First-principles data

Task: estimate the DFT (r2SCAN) result for Ca<sub>2</sub>Sc<sub>2</sub>O<sub>5</sub> [C2/m].
Answer: mass density 3.550 g/cm³, average nearest-neighbour interatomic distance 2.132 Å, length of lattice vector a 11.20 Å, lattice parameter b 3.944 Å, lattice parameter c 6.495 Å and conventional unit-cell parameter β 125.4 °

Q: What does MS1 give for C<sub>18</sub>H<sub>4</sub>F<sub>4</sub>N<sub>4</sub>Te<sub>4</sub> [P-1] (remark: doubtful)?
A: The CBM effective mass is 2.29 m_0.

Q: What does hybrid DFT (HSE06) give for MgBe<sub>3</sub>Ge<sub>4</sub>P<sub>8</sub> [C2] (-1.5% (001) biaxial strain)?
A: The mean atomic volume is 18.1 A^3/atom.

Task: estimate the v2-sregTM result for TiVO<sub>3</sub> [Pm-3m] (remark: not the ground state).
Answer: D(E) averaged from about 0.2 eV below to about 0.2 eV above E<sub>F</sub> 0.446 states/eV per atom, spin polarisation near the Fermi level 48.78 % and max. atomic spin moment m<sub>s</sub> 1.530 Bohr magnetons

Task: estimate the DFT (LDA) result for SnAl2C [R-3m].
Answer: D(E) averaged from about 0.2 eV below to about 0.2 eV above E<sub>F</sub> 0.257 states/eV per atom and mean magnitude of the group velocity on the Fermi surface 10.06 10⁵ m/s

Q: What does DFT (PBEsol) give for Y<sub>6</sub>LuGaO [F-43m]?
A: The ΔE<sub>f</sub> is -0.73 eV/atom.

Task: estimate the DFT (LDA) result for MnFe<sub>3</sub>C<sub>4</sub> [Pmm2].
Answer: mean atomic volume 7.3 A^3/atom

Task: estimate the LAK result for Mg<sub>3</sub>ZnTi<sub>2</sub>Si<sub>2</sub>O<sub>12</sub> [P1] (remark: doubtful).
Answer: m<sub>h</sub>* (harmonic average over directions) 4.382 m_0